When Ga2AlBP4 (space group Amm2) (-4.5% uniaxial strain along [010]) is calculated with GFN1-xTB (tight binding), the energy relative to the unstrained cell is 16.28 meV/atom and the uniaxial stress, positive in tension is -6.072 GPa. When BiMgSbF12 (space group #1) (under biaxial strain of +1.5% in the (001) plane) is calculated with r2SCAN+rVV10, the energy relative to the unstrained cell is 1.123 meV/atom and the mean in-plane stress, positive in tension is 0.894 GPa. When Zn2STe (space group #156) (uniaxial [0001] strain of +1.5%) is calculated with DFT (LDA), the energy relative to the unstrained cell is 1.706 meV/atom and the uniaxial stress, positive in tension is 1.545 GPa. We ran LAK on AlGaAsSb (space group #25) (-1.5% (001) biaxial strain, out-of-plane dimension fixed) and found that its energy relative to the unstrained cell is 4.703 meV/atom and its mean in-plane stress, positive in tension is -2.080 GPa. When Pd2TiHf3 (space group #99) (under biaxial strain of -2.4% in the (001) plane) is calculated with DFT-PBEsol (remark: doubtful), the energy relative to the unstrained cell is 6.978 meV/atom. When 2H-WTe2 (space group P63/mmc) (+2.4% biaxial strain in the (0001) plane) is calculated with rVV10, the energy relative to the unstrained cell is 12.77 meV/atom and the mean in-plane stress, positive in tension is 3.108 GPa. We ran PET-OMat-S (machine-learned potential) on ZnCo4Sc (space group #216) (uniaxial [111] strain of +4.5%) and found that its energy relative to the unstrained cell is 11.51 meV/atom and its uniaxial stress, positive in tension is 6.275 GPa. When B3 beryllium telluride (under biaxial strain of +1.2% in the (110) plane) is calculated with r2SCAN+D3(BJ), the energy relative to the unstrained cell is 2.379 meV/atom and the mean in-plane stress, positive in tension is 1.668 GPa. We ran DFT-PBEsol on rhombohedral lanthanum gallium oxide (uniaxial [1-100] strain of +2.4%) and found that its energy relative to the unstrained cell is 4.576 meV/atom and its uniaxial stress, positive in tension is 5.236 GPa. We ran PET-OMAD-S (machine-learned potential) on Rh2TiHf3 (space group #99) (-2.25% (001) biaxial strain, out-of-plane dimension fixed) and found that its energy relative to the unstrained cell is 19.19 meV/atom and its mean in-plane stress, positive in tension is -8.236 GPa. When Cr3N (space group #182) (under biaxial strain of -1.5% in the (0001) plane) is calculated with PET-OMat-S (machine-learned potential), the energy relative to the unstrained cell is 5.571 meV/atom and the mean in-plane stress, positive in tension is -6.071 GPa. We ran GFN1-xTB (tight binding) on hcp titanium (under biaxial strain of +1.5% in the (10-10) plane) and found that its energy relative to the unstrained cell is 7.619 meV/atom and its mean in-plane stress, positive in tension is 3.390 GPa. When NbAs (niobium monoarsenide) (space group #109) (under biaxial strain of +1.2% in the (100) plane) is calculated with SOGGA11, the energy relative to the unstrained cell is 3.060 meV/atom and the mean in-plane stress, positive in tension is 2.749 GPa. When Pd3Mg2Sb (space group #164) (+2.4% (0001) biaxial strain, out-of-plane dimension fixed) is calculated with DFT-HSE06 (remark: doubtful), the energy relative to the unstrained cell is 14.32 meV/atom. When SC16 gallium monoarsenide (under biaxial strain of +2.25% in the (111) plane) is calculated with bond-order (force field), the energy relative to the unstrained cell is -1.859 meV/atom and the mean in-plane stress, positive in tension is 1.476 GPa. When ZnCd4STe4 (space group #160) (under biaxial strain of -1.5% in the (11-20) plane) is calculated with Stillinger-Weber (force field), the energy relative to the unstrained cell is 3.844 meV/atom and the mean in-plane stress, positive in tension is -1.350 GPa. We ran MACE-MPA-0 (machine-learned potential) on SnNi2Sb (space group #187) (under biaxial strain of +1.2% in the (0001) plane) and found that its energy relative to the unstrained cell is 3.146 meV/atom and its mean in-plane stress, positive in tension is 2.350 GPa. When SnHgSe (space group #67) (+2% (001) biaxial strain, out-of-plane dimension fixed) is calculated with rVV10 (remark: doubtful), the energy relative to the unstrained cell is 6.570 meV/atom. When chalcopyrite copper gallium ditelluride (+3% axial strain along [110] at fixed cross-section) is calculated with DFT-r2SCAN, the energy relative to the unstrained cell is 7.141 meV/atom and the uniaxial stress, positive in tension is 2.713 GPa. When Cd3Mg2Se3Te2 (space group #160) (-3.6% axial strain along [0001] at fixed cross-section) is calculated with DFT-PBEsol, the energy relative to the unstrained cell is 8.734 meV/atom and the uniaxial stress, positive in tension is -2.619 GPa. We ran DFT-r2SCAN on HfCaGeO5 (space group #15) (under biaxial strain of +1% in the (001) plane) and found that its energy relative to the unstrained cell is 1.770 meV/atom and its mean in-plane stress, positive in tension is 2.111 GPa. When Ge2Sn3 (space group R3m) (+3% biaxial strain in the (0001) plane) is calculated with DFT-r2SCAN, the energy relative to the unstrained cell is 18.27 meV/atom and the mean in-plane stress, positive in tension is 3.086 GPa. When B2AsN (space group P-4m2) (+1.5% biaxial strain in the (001) plane) is calculated with DFT-PBEsol, the energy relative to the unstrained cell is 5.264 meV/atom and the mean in-plane stress, positive in tension is 6.286 GPa. We ran DFT-r2SCAN on Hg5MgSe4Te2 (space group #156) (under biaxial strain of +1% in the (0001) plane) and found that its energy relative to the unstrained cell is 1.490 meV/atom and its mean in-plane stress, positive in tension is 0.766 GPa.